Task: estimate the r2SCAN-D4//ωB97X-D3(BJ) result for the gas-phase dissociative ionization e⁻ + Ni(NMe2)2 → Ni(NMe2) + NMe2⁺ + 2 e⁻ (remark: not checked against measurements; a ground state's spin is unsure; the ion is taken intact, though it has a lower isomer).
Answer: 0 K thermochemical limit for the reaction 11.53 eV

Task: estimate the r2SCAN-D4//ωB97X-D3(BJ) result for the gas-phase dissociative ionization e⁻ + InMe3(PH3) → InMe2(PH3)⁺ + CH3 + 2 e⁻ (remark: not checked against measurements).
Answer: 0 K thermochemical limit for the reaction 7.79 eV

Q: What does CCSD(T)//ωB97X-D3(BJ) give for the gas-phase ion-pair dissociation e⁻ + SnF(OH)2 → Sn(OH)2⁺ + F⁻ + e⁻ (remark: not checked against measurements)?
A: The 0 K thermochemical limit for the reaction is 9.08 eV.

Task: estimate the r2SCAN-D4//ωB97X-D3(BJ) result for the gas-phase dissociative ionization e⁻ + CHF2O → COF2 + H⁺ + 2 e⁻ (parent molecule: difluoromethoxy radical) (remark: not checked against measurements).
Answer: 0 K thermochemical limit for the reaction 13.90 eV

Q: What does B2GP-PLYP-D3(BJ)//ωB97X-D3(BJ) give for the gas-phase dissociative electron attachment e⁻ + SiMe(SiH3) → SiMe⁻ + SiH3 (remark: not checked against measurements)?
A: The 0 K thermochemical limit for the reaction is 1.78 eV.

Task: estimate the r2SCAN-D4//ωB97X-D3(BJ) result for the gas-phase dissociative ionization e⁻ + TiCp(OH)3 → TiCp(OH)2⁺ + OH + 2 e⁻ (remark: not checked against measurements).
Answer: 0 K thermochemical limit for the reaction 10.75 eV

Q: What does PBE0-D3(BJ)//ωB97X-D3(BJ) give for the gas-phase dissociative ionization e⁻ + ZrBr3 → ZrBr2 + Br⁺ + 2 e⁻ (remark: not checked against measurements)?
A: The 0 K thermochemical limit for the reaction is 16.29 eV.

Q: What does r2SCAN-D4//ωB97X-D3(BJ) give for the gas-phase electron–SiH3(NSi2H6) collision process yielding the SiH2(NSi2H6)⁺ fragment ion, a neutral H atom and 2 free electrons (remark: not checked against measurements)?
A: The 0 K thermochemical limit for the reaction is 10.46 eV.

Q: What does PBE0-D3(BJ)//ωB97X-D3(BJ) give for the gas-phase dissociative ionization e⁻ + CHF=CF → CHF + CF⁺ + 2 e⁻ (parent molecule: 1,2-difluorovinyl radical) (remark: not checked against measurements)?
A: The 0 K thermochemical limit for the reaction is 14.23 eV.

Task: estimate the r2SCAN-D4//ωB97X-D3(BJ) result for the reaction TaO2Br(g) + e⁻ → TaOBr(g) + O⁻(g) (remark: not checked against measurements; a ground state's spin is unsure).
Answer: 0 K thermochemical limit for the reaction 5.56 eV

Task: estimate the PBE0-D3(BJ)//ωB97X-D3(BJ) result for the fragmentation of gaseous Si(CF3)F into SiF and CF3⁻ upon electron capture (remark: not checked against measurements).
Answer: 0 K thermochemical limit for the reaction 1.32 eV

Q: What does PBE0-D3(BJ)//ωB97X-D3(BJ) give for the gas-phase electron-impact dissociative ionization NFBr + e⁻ → Br⁺ + NF + 2e⁻ (remark: not checked against measurements)?
A: The 0 K thermochemical limit for the reaction is 13.29 eV.